Within r2SCAN, monoclinic Ba2 Ga1 O5 Y1 in No. 14 is found to have an elastic stiffness constant C11 of 134 GPa, an elastic stiffness constant C12 of 43.9 GPa, an elastic stiffness constant C13 of 55.6 GPa, an elastic stiffness constant C22 of 184 GPa, an elastic stiffness constant C23 of 60.3 GPa and an elastic stiffness constant C33 of 153 GPa.
Nd2Cu2O5 in Pbam was studied in r2SCAN, where its elastic stiffness constant C44 equals 63.3 GPa, its elastic stiffness constant C55 equals 79.8 GPa and its elastic stiffness constant C66 equals 81.1 GPa.
Within r2SCAN, tetragonal Au2 Ba1 Mg1 Sn1 in No. 119 is found to have an elastic stiffness constant C11 of 96.9 GPa, an elastic stiffness constant C12 of 34.5 GPa, an elastic stiffness constant C13 of 51.9 GPa, an elastic stiffness constant C33 of 79.4 GPa, an elastic stiffness constant C44 of 27.9 GPa and an elastic stiffness constant C66 of 13.4 GPa.
monoclinic Ba1 Bi1 Ge1 Pt2 in No. 11 was studied in r2SCAN, where its elastic stiffness constant C46 equals -7.3 GPa.
monoclinic Bi4 O11 V2 in No. 8 was studied in r2SCAN, where its elastic stiffness constant C46 equals -9.9 GPa.
skutterudite Sn3Ir2Se3 was studied in r2SCAN, where its elastic stiffness constant C15 equals 0.2 GPa.
Heusler Ru2TaAl in Fm-3m was studied in r2SCAN, where its elastic stiffness constant C11 equals 472 GPa, its elastic stiffness constant C12 equals 156 GPa and its elastic stiffness constant C44 equals 145 GPa.
tetragonal Ga1 In5 Mg1 in No. 123 was studied in r2SCAN, where its elastic stiffness constant C11 equals 54.7 GPa, its elastic stiffness constant C12 equals 35.4 GPa, its elastic stiffness constant C13 equals 38.0 GPa, its elastic stiffness constant C33 equals 59.9 GPa, its elastic stiffness constant C44 equals 3.4 GPa and its elastic stiffness constant C66 equals 13.5 GPa.
CaAuIn2 in Cmcm was studied in r2SCAN, where its elastic stiffness constant C44 equals 41.4 GPa, its elastic stiffness constant C55 equals 52.3 GPa and its elastic stiffness constant C66 equals 26.0 GPa.
rhombohedral Ag1 Bi2 O6 Ru1 in No. 146 was studied in r2SCAN, where its elastic stiffness constant C15 equals -6.2 GPa.
La4N2Se3 in C2/c was studied in r2SCAN+rVV10, where its elastic stiffness constant C44 equals 29.7 GPa, its elastic stiffness constant C55 equals 35.2 GPa, its elastic stiffness constant C66 equals 33.9 GPa, its elastic stiffness constant C15 equals -3.3 GPa, its elastic stiffness constant C25 equals 8.7 GPa and its elastic stiffness constant C35 equals 12.7 GPa.
Within r2SCAN, orthorhombic Ga1 Mg1 Ru1 in No. 38 is found to have an elastic stiffness constant C11 of 235 GPa, an elastic stiffness constant C12 of 99.5 GPa, an elastic stiffness constant C13 of 65.4 GPa, an elastic stiffness constant C22 of 203 GPa, an elastic stiffness constant C23 of 94.8 GPa and an elastic stiffness constant C33 of 246 GPa.
Within r2SCAN, type-II clathrate CsNa2Si17 is found to have an elastic stiffness constant C11 of 163 GPa, an elastic stiffness constant C12 of 40.7 GPa and an elastic stiffness constant C44 of 57.8 GPa.
triclinic As4 Cu6 S9 in No. 1 was studied in r2SCAN, where its elastic stiffness constant C11 equals 119 GPa, its elastic stiffness constant C12 equals 38.2 GPa, its elastic stiffness constant C13 equals 39.6 GPa, its elastic stiffness constant C22 equals 112 GPa, its elastic stiffness constant C23 equals 46.4 GPa and its elastic stiffness constant C33 equals 107 GPa.
Within r2SCAN, tremolite (Ca2Mg5Si8O22(OH)2) is found to have an elastic stiffness constant C11 of 116 GPa, an elastic stiffness constant C12 of 53.0 GPa, an elastic stiffness constant C13 of 53.7 GPa, an elastic stiffness constant C22 of 196 GPa, an elastic stiffness constant C23 of 52.9 GPa and an elastic stiffness constant C33 of 192 GPa.
Within r2SCAN, InAsF6 in R-3 is found to have an elastic stiffness constant C15 of -0.5 GPa.
Within r2SCAN, monoclinic Co3 N8 Sr8 in No. 12 is found to have an elastic stiffness constant C44 of 33.0 GPa, an elastic stiffness constant C55 of 31.7 GPa, an elastic stiffness constant C66 of 34.0 GPa, an elastic stiffness constant C15 of 13.9 GPa, an elastic stiffness constant C25 of -3.4 GPa and an elastic stiffness constant C35 of 2.5 GPa.
Within r2SCAN+U, La2CoMnO6 in P21/c is found to have an elastic stiffness constant C46 of -0.3 GPa.
Within r2SCAN, LaLuO3 in Pnma is found to have an elastic stiffness constant C44 of 73.5 GPa, an elastic stiffness constant C55 of 75.6 GPa and an elastic stiffness constant C66 of 83.0 GPa.
tetragonal Au2 Ga2 Sr1 in No. 129 was studied in r2SCAN, where its elastic stiffness constant C11 equals 120 GPa, its elastic stiffness constant C12 equals 36.5 GPa, its elastic stiffness constant C13 equals 70.6 GPa, its elastic stiffness constant C33 equals 107 GPa, its elastic stiffness constant C44 equals 27.1 GPa and its elastic stiffness constant C66 equals 17.4 GPa.
Within r2SCAN, tetragonal Nb1 Si1 Y1 in No. 139 is found to have an elastic stiffness constant C11 of 140 GPa, an elastic stiffness constant C12 of 132 GPa, an elastic stiffness constant C13 of 53.6 GPa, an elastic stiffness constant C33 of 197 GPa, an elastic stiffness constant C44 of 73.2 GPa and an elastic stiffness constant C66 of 104 GPa.
La4IrPtSe2 in P2/m was studied in r2SCAN+rVV10, where its elastic stiffness constant C46 equals 9.0 GPa.
tetragonal Al4 Au3 Cu4 in No. 139 was studied in r2SCAN, where its elastic stiffness constant C11 equals 160 GPa, its elastic stiffness constant C12 equals 148 GPa, its elastic stiffness constant C13 equals 108 GPa, its elastic stiffness constant C33 equals 275 GPa, its elastic stiffness constant C44 equals 74.9 GPa and its elastic stiffness constant C66 equals 54.5 GPa.
Within r2SCAN, tetragonal Si1 Zr8 in No. 139 is found to have an elastic stiffness constant C11 of 147 GPa, an elastic stiffness constant C12 of 76.6 GPa, an elastic stiffness constant C13 of 84.1 GPa, an elastic stiffness constant C33 of 127 GPa, an elastic stiffness constant C44 of 55.5 GPa and an elastic stiffness constant C66 of 27.9 GPa.
Within r2SCAN+rVV10, triclinic C30H28N2NiS4 in No. 2 is found to have an elastic stiffness constant C44 of 4.8 GPa, an elastic stiffness constant C55 of 2.3 GPa, an elastic stiffness constant C66 of 7.4 GPa, an elastic stiffness constant C14 of 1.5 GPa, an elastic stiffness constant C15 of 0.5 GPa and an elastic stiffness constant C16 of 3.1 GPa.
monoclinic Ag2 Ca1 F8 Ti1 in No. 10 was studied in r2SCAN, where its elastic stiffness constant C11 equals 22.1 GPa, its elastic stiffness constant C12 equals 24.4 GPa, its elastic stiffness constant C13 equals 22.2 GPa, its elastic stiffness constant C22 equals 96.0 GPa, its elastic stiffness constant C23 equals 28.4 GPa and its elastic stiffness constant C33 equals 50.9 GPa.
monoclinic Br2 Tc1 in No. 12 was studied in r2SCAN+rVV10, where its elastic stiffness constant C44 equals 4.2 GPa, its elastic stiffness constant C55 equals 7.6 GPa, its elastic stiffness constant C66 equals 14.2 GPa, its elastic stiffness constant C15 equals -0.8 GPa, its elastic stiffness constant C25 equals 3.1 GPa and its elastic stiffness constant C35 equals 0.9 GPa.
Sc6GeSi2Se3 in C2/m was studied in r2SCAN, where its elastic stiffness constant C44 equals 68.7 GPa, its elastic stiffness constant C55 equals 45.2 GPa, its elastic stiffness constant C66 equals 40.3 GPa, its elastic stiffness constant C15 equals 10.2 GPa, its elastic stiffness constant C25 equals -4.9 GPa and its elastic stiffness constant C35 equals -11.0 GPa.
Cu13CrGe3S16 in P-43n was studied in r2SCAN, where its elastic stiffness constant C11 equals 115 GPa, its elastic stiffness constant C12 equals 67.7 GPa and its elastic stiffness constant C44 equals 48.4 GPa.
Within r2SCAN, KNO3 phase IV is found to have an elastic stiffness constant C44 of 10.2 GPa, an elastic stiffness constant C55 of 12.9 GPa and an elastic stiffness constant C66 of 12.0 GPa.
Within r2SCAN, tetragonal La1 Ni2 Ti2 in No. 139 is found to have an elastic stiffness constant C11 of 164 GPa, an elastic stiffness constant C12 of 87.0 GPa, an elastic stiffness constant C13 of 72.8 GPa, an elastic stiffness constant C33 of 120 GPa, an elastic stiffness constant C44 of 25.5 GPa and an elastic stiffness constant C66 of 54.1 GPa.
Within r2SCAN, BaAuInGe2 in I4mm is found to have an elastic stiffness constant C11 of 95.3 GPa, an elastic stiffness constant C12 of 48.1 GPa, an elastic stiffness constant C13 of 46.0 GPa, an elastic stiffness constant C33 of 95.3 GPa, an elastic stiffness constant C44 of 35.5 GPa and an elastic stiffness constant C66 of 25.8 GPa.